{"formula": "α-cristobalite SiO2(101) bearing 4.9 Si-H bonds per nm²", "case": "O atom (in HO2; bonded to O, and to Si of the surface) of reacted O3 (split into OH (with H from the slab, on Si) and HO2 (with H from the slab, on Si)), coverage 0.61 × 10¹⁴ cm⁻²", "xc": "HSE06 ΔSCF on r²SCAN+rVV10 geometries", "remark": "not checked against measurements; other products may be lower; less sure, as electrons probably drifted into a level that the hole pulls down", "O 1s BE shift (reference: O attached to O in O3 vapor) [eV]": -2.89}
{"formula": "m-phase HfO2(001) on an amorphous SiO2 layer", "case": "O atom (bonded to 2 Hf at 1.90 to 1.92 Å with an angle of 141°; 2.7 Å from the defect's centre; 0.7 Å into the monoclinic HfO2 from the interface) at an O vacancy (charge 0; 3.4 Å into the monoclinic HfO2 from the interface) in a stack", "xc": "HSE06 ΔSCF", "remark": "atoms' shifts narrowly missed their lab check; one small model of the interface", "O 1s core-electron binding energy (CEBE) minus its mean inside the monoclinic HfO2 without the defect [eV]": -0.81}
{"formula": "hydroxylated anatase TiO2(001) at a terminal OH coverage of 4.7 nm⁻²", "case": "O atom (in C4H11O3Ti; bonded to C and Ti) of the adsorbed product of the step O-Ti(OEt)3* + H2O → O-Ti(OH)(OEt)2* + EtOH (earlier: Ti(OEt)4 monomer binds at O-H and loses OEt as EtOH), coverage 0.78 × 10¹⁴ cm⁻²", "xc": "PBEsol ΔSCF on r²SCAN+rVV10 geometries", "remark": "not checked against measurements; the real surface's full reconstruction is left out; the product may have lower forms", "core-level O 1s binding-energy shift (relative to O bonded to C and Ti in gaseous Ti(OEt)4) [eV]": -0.09}
{"formula": "monoclinic HfO2(001) after amination, with bridge-bonded NH2 at 3.8 nm⁻² and bridge-bonded OH at 3.8 nm⁻²", "case": "O atom (bonded to N and 2 Hf of the surface) of reacted atomic O (turned into H2NO (with NH2 from the slab, on Hf)), coverage 0.95 × 10¹⁴ cm⁻²", "xc": "PBEsol ΔSCF on r²SCAN+rVV10 geometries", "remark": "not checked against measurements; the surface is metastable, as it has a lower form; other products may be lower", "oxygen 1s core-electron binding energy shift (ΔCEBE) from O bonded to 2 H in gaseous H2O [eV]": -3.45}
{"formula": "cubic Y2O3", "sg": "Ia-3", "case": "Ge on Y's site next to Si on Y's site, charge -2, on the Y site with 6 O at 2.25 to 2.33 Å, atom: O with 1 Si at 1.65 Å and 2 Y at 2.41 Å, 1.7 Å from the defect", "xc": "HSE06 ΔSCF on r²SCAN geometries", "remark": "such values missed their lab check", "O 1s core-level binding energy shift from the defect-free crystal [eV]": -0.04}
{"formula": "HfZrO4", "sg": "Pc", "case": "Al on Hf's site next to Si on Hf's site, polar orthorhombic phase, Hf and Zr in alternate (001) planes, charge -1, atom: O with 1 Si at 1.66 Å, 1 Al at 1.88 Å and 1 Zr at 2.28 Å, 1.7 Å from the defect", "xc": "HSE06 ΔSCF on r²SCAN geometries", "remark": "such values missed their lab check", "O 1s core-level shift relative to the same site in the perfect crystal [eV]": 0.86, "O 1s XPS chemical shift vs. the mean of all oxygen sites in the defect-free crystal [eV]": 0.62}
{"formula": "ZrO2/SiO2 bilayer on (001) silicon", "case": "O atom (bonded to 2 Si at 1.65 to 1.66 Å with an angle of 140°; 2.6 Å from the defect's centre; 2.9 Å into the amorphous SiO2 from the Si/SiO2 interface at the channel's upper face) at an O vacancy (charge 0; 2.2 Å into the amorphous SiO2 from the Si/SiO2 interface at the channel's upper face) in a stack", "xc": "r²SCAN ΔSCF on HSE06 geometries", "remark": "atoms' shifts narrowly missed their lab check; one small model of the interface", "O 1s chemical shift relative to the same atom in the absence of the defect [eV]": -0.39}
{"formula": "amorphous Ga-Zn mixed oxide with a molar Ga-to-Zn ratio of 1:5", "case": "hydroxyl's O at interstitial H (charge +1)", "xc": "r²SCAN ΔSCF", "remark": "a learned potential made the glass; without the cell's charged background, about 0.2 eV higher per unit of positive charge; some sites include a lasting rearrangement of the glass", "avg. ΔBE(O 1s) (28 sites, vs. mean O BE of the defect-free film) [eV]": 1.48, "lowest of 28 site-resolved oxygen 1s binding-energy shifts, with the oxygen mean in the defect-free film taken as zero [eV]": 0.54, "highest of 28 site-resolved oxygen 1s binding-energy shifts, with the oxygen mean in the defect-free film taken as zero [eV]": 2.24, "O 1s core-level binding energy shift relative to the O average in the defect-free film, averaged over the 5 sites bonded to 1 Ga and 2 Zn [eV]": 1.99, "average O 1s binding energy shift of the 19 O atoms coordinated by 3 Zn, with respect to the O average in the defect-free film [eV]": 1.41}
{"formula": "amorphous Al2O3 on an amorphous InGaZnO4 substrate", "case": "O atom (bonded to 3 Al at 1.79 to 1.94 Å; 2.8 Å from the defect's centre; 4.5 Å into the amorphous Al2O3 from the interface) at an O vacancy with added N (charge -1; 2.6 Å into the amorphous Al2O3 from the interface) in a stack", "xc": "r²SCAN ΔSCF on HSE06 geometries", "remark": "atoms' shifts narrowly missed their lab check; one small model of the interface; includes a wider rearrangement of the stack", "O 1s chemical shift relative to the same atom in the absence of the defect [eV]": 0.04}
{"formula": "amorphous HfO2 on an amorphous Al2O3 substrate", "case": "O atom (bonded to 2 Al at 1.77 to 1.78 Å and 1 Hf at 2.04 Å; 3.7 Å from the defect's centre; 1.0 Å into the amorphous Al2O3 from the interface) at interstitial H (charge +1; 0.7 Å into the amorphous HfO2 from the interface) in a stack", "xc": "r²SCAN ΔSCF on HSE06 geometries", "remark": "atoms' shifts narrowly missed their lab check; one small model of the interface; includes a wider rearrangement of the stack", "O 1s binding energy shift relative to the average inside the defect-free amorphous Al2O3 [eV]": 0.75}
{"formula": "(0001) face of hexagonal-phase La2O3 after hydroxylation, with OH at an areal density of 10.0 nm⁻²", "case": "surface O atom (bonded to 2 H and La; donating an H bond to O; 0.1 Å above the adsorbate-free surface's top heavy atom) beside intact adsorbed acetylacetone (enol), coverage 0.83 × 10¹⁴ cm⁻²", "xc": "PBEsol ΔSCF on r²SCAN+rVV10 geometries", "remark": "its lab check passed, but had no case like this; one of several forms of this termination; the surface is metastable, as it has a lower form; the substrate's O line converged slowly; at best metastable, as a reacted form is lower; a bond of the surface opens; a little less sure, as it converged slowly", "O 1s core-level shift with respect to the substrate line [eV]": 4.49}
{"formula": "Al0.25Ga0.75N/SiO2 heterostructure formed on the polar surfaces of Al0.25Ga0.75N", "case": "O atom (bonded to 1 Si at 1.60 Å and 1 Ga at 1.81 Å with an angle of 120°; 3.1 Å from the defect's centre; 0.9 Å into the amorphous SiO2 from the interface at the metal face (0001) of Al0.25Ga0.75N) at a Ga dangling bond (backed by three N) (charge 0; spin moment 1 μB; 0.5 Å into the Al0.25Ga0.75N from the interface at the metal face (0001) of Al0.25Ga0.75N) in a stack", "xc": "PBEsol ΔSCF on HSE06 geometries", "remark": "atoms' shifts narrowly missed their lab check; one small model of the interface; the mean of any spin-split line", "O 1s binding energy shift relative to the average inside the defect-free amorphous SiO2 [eV]": -1.59}
{"formula": "amorphous Hf0.5Zr0.5O2 on an amorphous SiO2 substrate", "case": "O atom (bonded to 1 Zr at 2.05 Å and 2 Hf at 2.11 to 2.13 Å; 5.1 Å from the defect's centre; 2.8 Å into the amorphous Hf0.5Zr0.5O2 from the interface) at an O vacancy (charge 0; 5.6 Å into the amorphous Hf0.5Zr0.5O2 from the interface) in a stack", "xc": "HSE06 ΔSCF", "remark": "atoms' shifts narrowly missed their lab check; one small model of the interface; includes a wider rearrangement of the stack", "O 1s binding energy shift relative to the average inside the defect-free amorphous Hf0.5Zr0.5O2 [eV]": -0.03}
{"formula": "amorphous In-Ga-Zn-O (In:Ga:Zn = 3:1:1)", "case": "O atom (neighbours Ga at 1.83 Å (which has 4 O), Zn at 1.96 Å (3 O), In at 2.09 Å (5 O); 2.73 Å from the defect) at interstitial H (charge -1; as H on metal; nearest metals Zn at 1.6 Å, In at 1.9 Å, In at 3.0 Å, In at 3.4 Å and In at 3.5 Å)", "xc": "HSE06 ΔSCF on r²SCAN geometries", "remark": "not checked against measurements; a learned potential made the glass; usually not the lowest form at this charge; without the cell's charged background, about 0.2 eV higher per unit of positive charge", "core-electron binding energy shift ΔCEBE of O 1s from the O mean in the defect-free film [eV]": -0.33}
{"formula": "amorphous In-Ga-Zn-O (In:Ga:Zn = 3:2:1)", "case": "O atom (neighbours Ga at 1.91 Å (which has 3 O), Ga at 2.06 Å (6 O), In at 2.16 Å (4 O), In at 2.29 Å (6 O); 3.27 Å from the defect) at an O vacancy holding one H (charge -1; as H on metal; the missing O was bonded to 1 In, 2 Ga and 1 Zn; nearest metals Ga at 1.8 Å, In at 1.9 Å, Ga at 2.3 Å, Zn at 2.3 Å and Ga at 3.5 Å)", "xc": "r²SCAN ΔSCF", "remark": "not checked against measurements; a learned potential made the glass; metals trap two of the electrons, and in HSE06 such forms are almost never as stable as charge +1; without the cell's charged background, about 0.2 eV higher per unit of positive charge", "core-electron binding energy shift ΔCEBE of O 1s from the O mean in the defect-free film [eV]": 0.11}
{"formula": "H-terminated Ge(100)-(2×1) (one H per dimer atom)", "case": "O atom (in HO3; bonded to O, and to Ge of the surface) of reacted O3 (turned into HO3 (with H from the slab, on Ge)), coverage 0.78 × 10¹⁴ cm⁻²", "xc": "HSE06 ΔSCF on r²SCAN+rVV10 geometries", "remark": "not checked against measurements; other products may be lower; less sure, as electrons probably drifted into a level that the hole pulls down", "O 1s BE shift (reference: O attached to O in O3 vapor) [eV]": -5.20}
{"formula": "amorphous In-Zn mixed oxide with a molar In-to-Zn ratio of 1:2", "case": "O atom (neighbours Zn at 1.95 Å (which has 4 O), Zn at 2.03 Å (4 O), Zn at 2.06 Å (4 O), In at 2.18 Å (6 O)), melt-quench model no. 6, without defects", "xc": "r²SCAN ΔSCF", "remark": "not checked against measurements; a learned potential made the glass", "core-electron binding energy shift ΔCEBE of O 1s from the O mean in the defect-free film [eV]": 0.30}
{"formula": "bare α-Al2O3(1-102)", "case": "O atom (bonded to H and C, and to Al of the surface) of intact adsorbed acetic acid, coverage 0.82 per nm²", "xc": "HSE06 ΔSCF on r²SCAN+rVV10 geometries", "remark": "not checked against measurements; at best metastable, as a reacted form is lower", "O 1s core-level shift with respect to the O atom bound to H and C in gaseous AcOH [eV]": -1.58}
{"formula": "amorphous In-Ga-Zn oxide (In:Ga:Zn = 1:3:6)", "case": "O atom (neighbours Ga at 1.81 Å (which has 4 O), Zn at 1.96 Å (5 O), In at 2.11 Å (6 O)), defect-free, quenched sample 6", "xc": "HSE06 ΔSCF on r²SCAN geometries", "remark": "not checked against measurements; a learned potential made the glass", "core-electron binding energy shift ΔCEBE of O 1s from the O mean in the defect-free film [eV]": -0.35}
{"formula": "amorphous In-Ga mixed oxide with a molar In-to-Ga ratio of 1:5", "case": "O atom (neighbours Ga at 1.81 Å (which has 4 O), Ga at 1.91 Å (4 O), Ga at 2.01 Å (6 O); 3.63 Å from the defect) at an O vacancy (charge 0; the missing O was bonded to 3 Ga; nearest metals Ga at 1.4 Å, Ga at 1.8 Å, Ga at 2.2 Å, Ga at 3.4 Å and Ga at 3.4 Å)", "xc": "LAK ΔSCF on r²SCAN geometries", "remark": "not checked against measurements; a learned potential made the glass", "core-electron binding energy shift ΔCEBE of O 1s from the O mean in the defect-free film [eV]": 0.16}
{"formula": "monoclinic HfO2(010) between Mo(110) electrodes with 5.6 more O per nm²", "case": "O atom (bonded to 1 Hf at 1.97 Å and 2 Mo at 2.00 to 2.08 Å; 4.1 Å from the defect's centre; 1.2 Å outside the electrode's outer plane) at Al on Hf's site (3.3 Å into the monoclinic HfO2(010) from the electrode's outer plane) in a stack", "xc": "LAK ΔSCF on r²SCAN geometries", "remark": "atoms' shifts narrowly missed their lab check; one small model of the interface; atoms move off their sites; the shift's zero is unsure by a few tenths of an eV", "ΔE_B(O 1s) with respect to the mean E_B 3 to 5.5 Å from the metal in monoclinic HfO2(010) without the defect [eV]": -0.28}
{"formula": "HfO2/SiO2 on Si(001)", "case": "O atom (bonded to 1 Si at 1.60 Å and 1 Hf at 1.97 Å with an angle of 128°; 2.3 Å from the defect's centre; at the SiO2/HfO2 interface nearest the channel's upper face) at an O vacancy (charge 0; 0.1 Å into the amorphous SiO2 from the SiO2/HfO2 interface nearest the channel's upper face) in a stack", "xc": "HSE06 ΔSCF", "remark": "atoms' shifts narrowly missed their lab check; one small model of the interface", "O 1s chemical shift relative to the same atom in the absence of the defect [eV]": -0.31}
{"formula": "HfO2/SiO2/strained-Si0.75Ge0.25(001) stack (Si in-plane lattice parameter)", "case": "O atom (bonded to 2 Si at 1.62 to 1.64 Å with an angle of 131°; 4.7 Å from the defect's centre; 0.9 Å into the amorphous SiO2 from the Si0.75Ge0.25/SiO2 interface at the channel's upper face) at a Si vacancy with added 4 H (charge 0; 3.0 Å into the Si0.75Ge0.25 from the Si0.75Ge0.25/SiO2 interface at the channel's upper face) in a stack", "xc": "r²SCAN ΔSCF on HSE06 geometries", "remark": "atoms' shifts narrowly missed their lab check; one small model of the interface; the alloy is an ordered stand-in", "O 1s chemical shift relative to the same atom in the absence of the defect [eV]": 0.03}
{"formula": "monoclinic zirconium dioxide", "case": "nearest-neighbor Ge_Zr–Nb_Zr pair, charge -1, atom: O with 1 Nb at 1.95 Å and 2 Zr at 2.16 to 2.25 Å, 1.9 Å from the defect", "xc": "HSE06 ΔSCF on r²SCAN geometries", "remark": "such values missed their lab check", "O 1s core-level shift relative to the same site in the perfect crystal [eV]": -0.23, "O 1s XPS chemical shift vs. the mean of all oxygen sites in the defect-free crystal [eV]": 0.02}
{"formula": "amorphous Ga-Zn mixed oxide with a molar Ga-to-Zn ratio of 5:1", "case": "O atom (neighbours Ga at 1.85 Å (which has 4 O), Ga at 1.88 Å (4 O), Ga at 1.93 Å (4 O); 2.43 Å from the defect) at an O vacancy (charge +2; the missing O was bonded to 3 Ga; nearest metals Ga at 2.0 Å, Ga at 2.1 Å, Ga at 2.7 Å, Ga at 2.7 Å and Zn at 3.2 Å)", "xc": "HSE06 ΔSCF on r²SCAN geometries", "remark": "not checked against measurements; a learned potential made the glass; without the cell's charged background, about 0.2 eV higher per unit of positive charge", "core-electron binding energy shift ΔCEBE of O 1s from the O mean in the defect-free film [eV]": 0.92}
{"formula": "amorphous In-Zn oxide (In:Zn = 1:5)", "case": "O atom (neighbours Zn at 2.00 Å (which has 5 O), Zn at 2.02 Å (5 O), Zn at 2.06 Å (4 O), Zn at 2.17 Å (5 O), In at 2.17 Å (6 O)), defect-free, quenched sample 3", "xc": "HSE06 ΔSCF on r²SCAN geometries", "remark": "not checked against measurements; a learned potential made the glass", "core-electron binding energy shift ΔCEBE of O 1s from the O mean in the defect-free film [eV]": -0.66}
{"formula": "amorphous HfO2 on monolayer WS2", "case": "O atom (bonded to 3 Hf at 2.07 to 2.23 Å; 0.0 Å from the defect's centre; 1.6 Å into the amorphous HfO2 from the interface) at an O dangling bond (backed by three Hf) (charge -1; 1.6 Å into the amorphous HfO2 from the interface) in a stack", "xc": "r²SCAN ΔSCF on HSE06+D3(BJ) geometries", "remark": "atoms' shifts narrowly missed their lab check; one small model of the interface", "O 1s binding energy shift relative to the average inside the defect-free amorphous HfO2 [eV]": -1.22}
{"formula": "amorphous Al2O3 on an amorphous In3GaZn2O8 substrate", "case": "O atom (bonded to 3 Al at 1.78 to 1.94 Å; 2.2 Å from the defect's centre; 5.3 Å into the amorphous Al2O3 from the other interface) at an O vacancy (charge +2; 5.2 Å into the amorphous Al2O3 from the interface) in a stack", "xc": "HSE06 ΔSCF", "remark": "atoms' shifts narrowly missed their lab check; one small model of the interface; includes a wider rearrangement of the stack", "O 1s binding energy shift relative to the average inside the defect-free amorphous Al2O3 [eV]": 1.15}
{"formula": "amorphous In-Ga-Zn oxide (In:Ga:Zn = 1:3:2)", "case": "O atom (neighbours Ga at 1.91 Å (which has 5 O), Ga at 1.92 Å (4 O), Zn at 1.97 Å (4 O), Ga at 2.28 Å (5 O); 3.67 Å from the defect) at interstitial H (charge -1; as H on metal; nearest metals Ga at 1.8 Å, Zn at 1.8 Å, Zn at 2.8 Å, In at 2.9 Å and Ga at 3.1 Å)", "xc": "HSE06 ΔSCF on r²SCAN geometries", "remark": "not checked against measurements; a learned potential made the glass; usually not the lowest form at this charge; without the cell's charged background, about 0.2 eV higher per unit of positive charge", "core-electron binding energy shift ΔCEBE of O 1s from the O mean in the defect-free film [eV]": -0.62}
{"formula": "amorphous In-Ga-Zn-O (In:Ga:Zn = 2:3:1)", "case": "O atom (neighbours Ga at 1.86 Å (which has 4 O), Ga at 1.93 Å (5 O), In at 2.24 Å (6 O); 2.55 Å from the defect) at interstitial H (charge -1; as H on metal; nearest metals Ga at 1.7 Å, Zn at 1.7 Å, Ga at 2.5 Å, In at 3.5 Å and In at 3.6 Å)", "xc": "HSE06 ΔSCF on r²SCAN geometries", "remark": "not checked against measurements; a learned potential made the glass; usually not the lowest form at this charge; includes a lasting rearrangement of the glass; without the cell's charged background, about 0.2 eV higher per unit of positive charge", "core-electron binding energy shift ΔCEBE of O 1s from the O mean in the defect-free film [eV]": -0.24}
{"formula": "sandwich of non-crystalline Al2O3 between molybdenum (110) slabs enriched in oxygen by 6.2 atoms per nm²", "case": "O atom (bonded to 2 Al at 1.72 to 1.86 Å and 1 La at 2.29 Å; bonded to the added La; 3.5 Å into the amorphous Al2O3 from the electrode's outer plane) at La on Al's site (2.4 Å into the amorphous Al2O3 from the electrode's outer plane) in a stack", "xc": "r²SCAN ΔSCF", "remark": "atoms' shifts narrowly missed their lab check; one small model of the interface; the stack has a lower, rebuilt form; the shift's zero is unsure by a few tenths of an eV", "O 1s XPS chemical shift from the mean binding energy 3–5.5 Å from the metal electrode in defect-free amorphous Al2O3 [eV]": -1.23}
{"formula": "amorphous ZrO2 on an amorphous Al2O3 substrate", "case": "O atom (bonded to 3 Zr at 2.03 to 2.35 Å; 3.6 Å from the defect's centre; 1.7 Å into the amorphous ZrO2 from the interface) at interstitial H (charge -1; 4.0 Å into the amorphous ZrO2 from the interface) in a stack", "xc": "PBEsol ΔSCF on HSE06 geometries", "remark": "atoms' shifts narrowly missed their lab check; one small model of the interface; includes a wider rearrangement of the stack", "O 1s chemical shift relative to the same atom in the absence of the defect [eV]": -0.13, "O 1s ΔBE, initial-state part (with defect minus without, same atom) [eV]": -0.17, "final-state contribution to the O 1s core-level shift relative to the same atom without the defect [eV]": 0.04}